the AgInSn$_{3}$(1 1 0) surface (space group C2/m, No. 12) (t$_{film}$ = 12.7 Å) was studied in GGA-PBEsol, where its D(E) averaged from about 0.2 eV below to about 0.2 eV above E$_{F}$ equals 0.475 states/eV per atom. Within vdW-DF-cx, karelianite (V$_{2}$O$_{3}$) is found to have a D(E) averaged from about 0.2 eV below to about 0.2 eV above E$_{F}$ of 0.682 states/eV per atom, a spin polarization around the Fermi energy of 56.79 % and a largest on-site spin moment of 1.136 Bohr magnetons. As measured, it has an ordered moment of 1.2 μB (for V). the Au$_{6}$AgIn$_{2}$(1 0 0) surface (space group P4$_{2}$/mnm, No. 136) (t$_{film}$ = 13.3 Å) was studied in vdW-DF-cx, where its D(E) averaged from about 0.2 eV below to about 0.2 eV above E$_{F}$ equals 0.343 states/eV per atom. Within r²SCAN, the Ba$_{3}$Sr$_{2}$In$_{4}$(10$\bar{1}$1) surface (space group P$\bar{3}$m1, No. 164) (t$_{film}$ = 9.2 Å) is found to have a D(E) averaged from about 0.2 eV below to about 0.2 eV above E$_{F}$ of 0.539 states/eV per atom. the Ga$_{2}$Al$_{3}$O$_{8}$(1 0 0) surface (space group C2/m, No. 12) (t$_{film}$ = 9.0 Å) was studied in HSE06, where its D(E) averaged from about 0.2 eV below to about 0.2 eV above E$_{F}$ equals 0.391 states/eV per atom. Within AM05, the (110) surface of CoPt4Ni (space group P4/mmm) (3.8 Å film) is found to have a D(E) averaged from about 0.2 eV below to about 0.2 eV above E$_{F}$ of 1.640 states/eV per atom, a spin polarization around the Fermi energy of -28.55 % and a largest on-site spin moment of 2.034 Bohr magnetons. HfTiInN (space group P$\bar{3}$m1, No. 164) was studied in HSE12, where its D(E) averaged from about 0.2 eV below to about 0.2 eV above E$_{F}$ equals 0.287 states/eV per atom. the BaLa$_{2}$Se$_{3}$(10$\bar{1}$0) surface (space group P$\bar{3}$m1, No. 164) (t$_{film}$ = 11.3 Å) was studied in HSE06, where its D(E) averaged from about 0.2 eV below to about 0.2 eV above E$_{F}$ equals 0.413 states/eV per atom. Within HSE06, the Y$_{5}$PdTe$_{4}$(1 0 0) surface (space group I4/m, No. 87) (t$_{film}$ = 9.5 Å) (remark: doubtful) is found to have a D(E) averaged from about 0.2 eV below to about 0.2 eV above E$_{F}$ of 0.556 states/eV per atom. Within HSEsol, MoAlSb (space group I4mm, No. 107) is found to have a D(E) averaged from about 0.2 eV below to about 0.2 eV above E$_{F}$ of 0.054 states/eV per atom. The (101) surface of IrIn2 (space group I4/mcm) (6.4 Å film) was studied in r2SCAN+rVV10, where its D(E) averaged from about 0.2 eV below to about 0.2 eV above E$_{F}$ equals 0.467 states/eV per atom. Within LDA, TiAu2Zn2 (space group Cmcm) is found to have a D(E) averaged from about 0.2 eV below to about 0.2 eV above E$_{F}$ of 0.420 states/eV per atom. Within HSE12s, a (10$\bar{1}$0)-oriented slab of RhIn$_{2}$ (approximately 13 Å thick, with Ga on the outermost In sites) is found to have a D(E) averaged from about 0.2 eV below to about 0.2 eV above E$_{F}$ of 0.382 states/eV per atom. Within rev-vdW-DF2, the (100) surface of Ti2Zn5Si (space group Pbam) (13.7 Å film) is found to have a D(E) averaged from about 0.2 eV below to about 0.2 eV above E$_{F}$ of 0.579 states/eV per atom. Within HISS, the (101) surface of Ti2Ge (space group I4/mcm) (11.7 Å film) is found to have a D(E) averaged from about 0.2 eV below to about 0.2 eV above E$_{F}$ of 0.343 states/eV per atom. The (101) surface of AuAl (space group I4/mcm) (10.5 Å film) was studied in r2SCAN+SOC, where its D(E) averaged from about 0.2 eV below to about 0.2 eV above E$_{F}$ equals 0.332 states/eV per atom. Within optB88-vdW, a two-dimensional structure of VSe$_{2}$ (space group P$\bar{6}$m2, No. 187) (N = 3 layers) is found to have a D(E) averaged from about 0.2 eV below to about 0.2 eV above E$_{F}$ of 0.351 states/eV per atom, a spin polarization around the Fermi energy of -61.93 % and a largest on-site spin moment of 1.006 Bohr magnetons. EuGa (space group C2/m, No. 12) was studied in HSE06, where its D(E) averaged from about 0.2 eV below to about 0.2 eV above E$_{F}$ equals 0.492 states/eV per atom, its spin polarization around the Fermi energy equals 11.52 % and its largest on-site spin moment equals 6.967 Bohr magnetons. the β-TiCu$_{4}$(0 0 1) surface (t$_{film}$ = 12.8 Å) was studied in r2SCAN+rVV10, where its D(E) averaged from about 0.2 eV below to about 0.2 eV above E$_{F}$ equals 0.558 states/eV per atom. The (110) surface of YPd2Sn (space group Fm-3m) (9.5 Å film) was studied in WC, where its D(E) averaged from about 0.2 eV below to about 0.2 eV above E$_{F}$ equals 0.641 states/eV per atom. Within r2SCAN+D3(BJ)-ATM, the (110) surface of BaPtZn3 (space group Cmc21) (8.1 Å film) (remark: doubtful) is found to have a D(E) averaged from about 0.2 eV below to about 0.2 eV above E$_{F}$ of 0.345 states/eV per atom. A (110) film of ScPt2In (about 9 Å thick, with Al for the outermost In) was studied in MS0, where its D(E) averaged from about 0.2 eV below to about 0.2 eV above E$_{F}$ equals 0.425 states/eV per atom. Within HSE06, the BaAg$_{2}$Bi$_{2}$(1 0 0) surface (space group P4/nmm, No. 129) (t$_{film}$ = 4.9 Å) (remark: doubtful) is found to have a D(E) averaged from about 0.2 eV below to about 0.2 eV above E$_{F}$ of 0.217 states/eV per atom. ZrIrCu (space group Cmcm) was studied in HSE06, where its D(E) averaged from about 0.2 eV below to about 0.2 eV above E$_{F}$ equals 0.474 states/eV per atom.